First-principles data

| Formula | Method | Remark | Result |
|---|---|---|---|
| Rh₃Ti on top of ZrO₂ | r2SCAN with HSE06 band edges | a learned potential made the glass; doubtful | p-type barrier height 3.389 eV |
| β-Al₀.₅In₀.₂₅Ga₁.₂₅O₃/β-Ga₂O₃ on a (001) β-Ga₂O₃ substrate | a dielectric-dependent hybrid + spin-orbit coupling | - | band offset CBM(β-Ga₂O₃) − CBM(β-Al₀.₅In₀.₂₅Ga₁.₂₅O₃) -0.185 eV; calculated bandgap of β-Al₀.₅In₀.₂₅Ga₁.₂₅O₃ 5.159 eV; calculated bandgap of β-Ga₂O₃ 5.041 eV |
| GdB₂/3C-SiC(001) metal-semiconductor junction | r2SCAN | - | interface energy 1.83 J m⁻² |
| AgYTe₂(001) on MgTe₂(100) | r2SCAN+rVV10 | - | work of interfacial separation 0.71 J m⁻²; minimum interfacial distance 2.93 angstrom; interface dipole potential -0.15 eV |